According to rev-vdW-DF2, a sheet of WMoTe4 (space group Pmma) (2 layers) has an ionization potential of 4.87 eV.